- Ag5PBr2 (R-3m): MACE-MPA-0 (machine-learned potential) lowest zone-center optical phonon frequency (negative if imaginary) 18.57 1/cm
- Mg2CdCo3O6 (P3m1): PET-OMat-S (machine-learned potential) lowest zone-center optical phonon frequency (negative if imaginary) 68.12 1/cm